{"compound": "SiCl₄(ads) on Mo₃Si(110) (Si-term., 3.7 PF₃/nm² preadsorbed)", "system": "supercell area of 1.35 nm²", "method": "r2SCAN+rVV10//rev-vdW-DF2", "remark": "the same calculation in rev-vdW-DF2 missed its lab check on clean surfaces", "adsorption energy (negative if bound) [eV]": -0.57, "change in adsorption energy from the clean surface (positive if weaker) [eV]": -0.10}
{"compound": "NbCl₅ on Si-terminated NbSi₂(101̄2) with 7.8 Cl atoms per nm² preadsorbed", "system": "supercell area of 1.53 nm²", "method": "rev-vdW-DF2", "remark": "this method missed its lab check on clean surfaces; the surface itself rearranges; the layer has a lower arrangement that the search missed", "adsorption energy (negative if bound) [eV]": -0.44}
{"compound": "hexafluoroacetylacetone (enol) adsorbed on Si(111), with one CH3 on each top Si atom", "system": "coverage 0.87 per nm², intact", "method": "RPBE-D3//r2SCAN+rVV10", "remark": "not checked against measurements", "adsorption energy (negative if bound) [eV]": -0.34}
{"compound": "SiH₃Cl on Si-terminated NiSi₂(111) with 9.5 Cl atoms per nm² preadsorbed", "system": "supercell area of 1.15 nm²", "method": "optB88-vdW//rev-vdW-DF2", "remark": "the same calculation in rev-vdW-DF2 missed its lab check on clean surfaces; the surface itself rearranges", "adsorption energy (negative if bound) [eV]": -0.35, "change in adsorption energy from the clean surface (positive if weaker) [eV]": 0.02}
{"compound": "SiMe2(NMe2)2 adsorbed on fluorinated bixbyite In2O3(111), with 3.4 bridging F per nm²", "system": "non-dissociative adsorption, θ = 0.56 nm⁻²", "method": "ωB97M-V//r2SCAN+rVV10", "remark": "not checked against measurements; a bond of the surface opens", "adsorption energy (negative if bound) [eV]": -1.59}
{"compound": "Al(CH₃)₃ adsorbed on the I-precovered Al-terminated θ-CuAl₂(001) surface (6.8 I atoms/nm²)", "system": "supercell area of 1.46 nm²", "method": "r2SCAN+rVV10//rev-vdW-DF2", "remark": "the same calculation in rev-vdW-DF2 missed its lab check on clean surfaces; the surface itself rearranges", "adsorption energy (negative if bound) [eV]": -0.55}
{"compound": "CH3OH adsorbed on Ru(0001) precovered with 2.9 CH2CHCH2 per nm²", "system": "1.02 nm² cell", "method": "optB88-vdW//rev-vdW-DF2", "remark": "the same calculation in rev-vdW-DF2 missed its lab check on clean surfaces", "adsorption energy (negative if bound) [eV]": -0.64}
{"compound": "MoO2I2 adsorbed on Mo(110) precovered with 10.7 NH per nm²", "system": "1.12 nm² cell", "method": "optB88-vdW//rev-vdW-DF2", "remark": "the same calculation in rev-vdW-DF2 missed its lab check on clean surfaces; the layer rearranges into a higher form than its reference, and a lower one may exist", "adsorption energy (negative if bound) [eV]": -2.99}
{"compound": "Si₃H₈* on Co/Si-terminated CoSi(100) with 1.9 EtCp/nm²", "system": "supercell area of 1.56 nm²", "method": "optB88-vdW//rev-vdW-DF2", "remark": "the same calculation in rev-vdW-DF2 missed its lab check on clean surfaces; it may split as it lands", "adsorption energy (negative if bound) [eV]": -2.64}
{"compound": "pyridine adsorbed on TiN(111), with a full layer of F in the places of the next N", "system": "non-dissociative adsorption, θ = 1.08 nm⁻²", "method": "rev-vdW-DF2", "remark": "not checked against measurements; an idealized termination", "adsorption energy (negative if bound) [eV]": -0.36}
{"compound": "CH₃ adsorbate on the Si-terminated (011) surface of IrSi (axis setting b < a < c) precovered with 12.7 Si atoms per nm²", "system": "supercell area of 1.57 nm²", "method": "RPBE//rev-vdW-DF2", "remark": "the same calculation in rev-vdW-DF2 missed its lab check on clean surfaces", "adsorption energy (negative if bound) [eV]": -2.42, "change in adsorption energy from the clean surface (positive if weaker) [eV]": -0.12}
{"compound": "IrF₆/IrAl(110) adsorption system (Al/Ir-terminated, precovered with 15.6 Ir atoms nm⁻²)", "system": "supercell area of 1.02 nm²", "method": "rev-vdW-DF2", "remark": "this method missed its lab check on clean surfaces", "adsorption energy (negative if bound) [eV]": -2.40}
{"compound": "NiCp(NO) adsorbed on Ni/Si-terminated NiSi(111) precovered with 7.8 Ni per nm²", "system": "supercell area of 1.16 nm²", "method": "r2SCAN+rVV10//rev-vdW-DF2", "remark": "the same calculation in rev-vdW-DF2 missed its lab check on clean surfaces", "adsorption energy (negative if bound) [eV]": -3.82}
{"compound": "Ta(NtBu)(NEt2)3 adsorbed on bare wurtzite ZnO(10-10)", "system": "non-dissociative adsorption, θ = 0.54 nm⁻²", "method": "ωB97M-V//r2SCAN+rVV10", "remark": "not checked against measurements", "adsorption energy (negative if bound) [eV]": -3.35}
{"compound": "GaMe3 adsorbed on bare diamond(100), with symmetric dimers (2×1)", "system": "non-dissociative adsorption, θ = 0.99 nm⁻²", "method": "HSE06-D3//r2SCAN+rVV10", "remark": "the same calculation in r2SCAN+rVV10 missed its lab check; partly dissociated, with a bond stretched by over 18%; at best metastable, as a reacted form is lower in r2SCAN+rVV10", "adsorption energy (negative if bound) [eV]": -3.23}
{"compound": "RhF₆ on Al/Rh-terminated RhAl(110) in the presence of preadsorbed fluorine (9.9 × 10¹⁴ atoms/cm²)", "system": "supercell area of 1.01 nm²", "method": "optB88-vdW//rev-vdW-DF2", "remark": "the same calculation in rev-vdW-DF2 missed its lab check on clean surfaces; the surface itself rearranges; the layer rearranges into a lower form than its reference; an adsorbed state may be short-lived; it may split as it lands; the layer has a lower arrangement that the search missed; the search may have missed a lower arrangement of the layer; may include a further rebuilding of the surface", "adsorption energy (negative if bound) [eV]": -7.54}
{"compound": "Sn(NMe2)4 adsorbed on bare β-Si3N4(0001)", "system": "non-dissociative adsorption, θ = 0.67 nm⁻²", "method": "rev-vdW-DF2//r2SCAN+rVV10", "remark": "not checked against measurements; the surface is metastable, as it has a lower form", "adsorption energy (negative if bound) [eV]": -5.28}
{"compound": "acetylacetone (enol) adsorbed on GaAs(110), with one OH on each top Ga and one H on each top As", "system": "non-dissociative adsorption, θ = 0.74 nm⁻²", "method": "r2SCAN+rVV10", "remark": "not checked against measurements; the surface is metastable, as it has a lower form", "adsorption energy (negative if bound) [eV]": -0.82}
{"compound": "Si₂Cl₆(ads) on clean Ni(111)", "system": "non-dissociative adsorption, θ = 1.20 nm⁻²", "method": "r2SCAN+rVV10", "remark": "this method missed its lab check; at best metastable, as a reacted form is lower in r2SCAN+rVV10", "adsorption energy (negative if bound) [eV]": -0.77}
{"compound": "Sc(N(CH3)2)3 adsorbed on Al/Sc-terminated Al3Sc(111) precovered with 10.3 Sc per nm²", "system": "supercell area of 2.03 nm²", "method": "r2SCAN+rVV10//rev-vdW-DF2", "remark": "the same calculation in rev-vdW-DF2 missed its lab check on clean surfaces; may include the slab's own magnetism", "adsorption energy (negative if bound) [eV]": -4.98, "change in adsorption energy from the clean surface (positive if weaker) [eV]": -2.05}
{"compound": "C₂H₄ on a Ge(100)-(2×1) slab whose dimers each hold one OH and one H, with all OH on the same side of the row", "system": "non-dissociative adsorption, θ = 0.78 nm⁻²", "method": "RPBE-D3//r2SCAN+rVV10", "remark": "not checked against measurements; at best metastable, as a reacted form is lower in r2SCAN+rVV10", "adsorption energy (negative if bound) [eV]": -0.32}
{"compound": "CH2CNH adsorbed on Al-terminated NiAl(100)", "method": "rev-vdW-DF2", "remark": "this method missed its lab check", "adsorption energy (negative if bound) [eV]": -3.41, "formation energy (against CH4(g), NH3(g) and H2(g)) [eV]": 0.89}
{"compound": "Hf(NMe2)4 adsorbed on AlN(10-10), with one OH on each top Al and one H on each top N", "system": "non-dissociative adsorption, θ = 1.08 nm⁻²", "method": "RPBE-D3//r2SCAN+rVV10", "remark": "not checked against measurements; the surface is metastable, as it has a lower form; at best metastable, as a reacted form is lower in r2SCAN+rVV10", "adsorption energy (negative if bound) [eV]": -1.15}
{"compound": "NO on Si₀.₅Ge₀.₅(100) whose Si–Ge dimers carry OH on Si and H on Ge, alternating sides along the row", "system": "non-dissociative adsorption, θ = 0.82 nm⁻²", "method": "r2SCAN+rVV10", "remark": "not checked against measurements; one random arrangement of the alloy; at best metastable, as a reacted form is lower in r2SCAN+rVV10", "adsorption energy (negative if bound) [eV]": -0.26}